Simulation summary

Crystal & Space group & Case & Method & Remark & Result \\
\hline
ordered Sn0.25Ge0.75 & P-4m2, #115 & +2% equibiaxial strain in (100), other strain components zero & GFN1-xTB (tight binding) & - & strain energy per atom 9.720 meV per atom; mean in-plane stress (negative in compression) 2.811 GPa \\
rhombohedral Al4C3 & R-3m & +3% biaxial strain in the (0001) plane & CHGNet 0.3.0 (machine-learned potential) & - & strain energy per atom 19.80 meV per atom; mean in-plane stress (negative in compression) 8.947 GPa \\
BaSrTi2O6 (BST50) & Fm-3m, #225 & biaxially strained by -1.5% in the (001) plane & WC & - & strain energy per atom 6.781 meV per atom; mean in-plane stress (negative in compression) -6.100 GPa \\
PtS2 (platinum disulfide) & P-3m1, #164 & biaxially strained by -1% in the (0001) plane & PBE+D3(BJ) & - & strain energy per atom 2.664 meV per atom; mean in-plane stress (negative in compression) -2.449 GPa \\
ordered Sn0.2Si0.8C & I-4m2, #119 & biaxially strained by -1.5% in the (001) plane & GGA-PBE & - & strain energy per atom 6.307 meV per atom; mean in-plane stress (negative in compression) -5.895 GPa \\
PtS2Se2Zr & C2/m, #12 & biaxially strained by +1% in the (100) plane & CHGNet 0.3.0+D3(BJ) (machine-learned potential) & - & strain energy per atom 0.738 meV per atom; mean in-plane stress (negative in compression) 0.444 GPa \\
NaLiNb2O6 & R3 & +2.25% shear strain between [0001] and [1-100] & GGA-PBE & - & strain energy per atom 0.566 meV per atom; shear stress τ 0.693 GPa \\
GeN4Si2 & P2_1/m, #11 & biaxially strained by +0.8% in the (001) plane & PET-MAD-S 1.6 (machine-learned potential) & - & strain energy per atom 1.882 meV per atom; mean in-plane stress (negative in compression) 3.298 GPa \\
4H-SrMnO3 & P63/mmc & +2.4% uniaxial strain along [1-100] & CHGNet 0.3.0 (machine-learned potential) & not the ground state & strain energy per atom 2.632 meV per atom; uniaxial stress σ (positive in tension) 2.827 GPa \\
BiSbO4 (bismuth antimonate) & Cmmm, #65 & +2.4% [010] uniaxial strain & GGA-PBE & - & strain energy per atom 4.709 meV per atom; uniaxial stress σ (positive in tension) 4.353 GPa \\
Ba2CaO9Ti3 & Cmmm, #65 & shear strain of +2.4% between the [001] and [100] directions & MACE-MPA-0+D3(BJ) (machine-learned potential) & - & strain energy per atom 2.569 meV per atom; shear stress τ 2.766 GPa \\
ZrTe5 (zirconium pentatelluride) & - & ultrathin sheet, biaxially strained in plane by +1.6% & GGA-PBEsol & - & strain energy per atom 4.740 meV per atom; average in-plane stress (tensile positive) 1.097 N/m \\
AlGa5P6 & Cm, #8 & biaxially strained by +1% in the (001) plane & GFN1-xTB (tight binding) & - & strain energy per atom 2.037 meV per atom; mean in-plane stress (negative in compression) 1.446 GPa \\
Ag2AlCu2 & Immm, #71 & biaxially strained by -2.4% in the (100) plane & EAM (force field) & - & strain energy per atom 9.815 meV per atom; mean in-plane stress (negative in compression) -4.243 GPa \\
ordered Mg0.25Cd0.75O & P3m1, #156 & +0.5% [0001] uniaxial strain & AM05 & - & strain energy per atom 0.081 meV per atom; uniaxial stress σ (positive in tension) 0.392 GPa \\
Sc2YN3 & P-3m1 & +1% biaxial strain in the (0001) plane, other dimensions held & PET-OMat-S (machine-learned potential) & - & strain energy per atom 3.415 meV per atom; mean in-plane stress (negative in compression) 4.281 GPa \\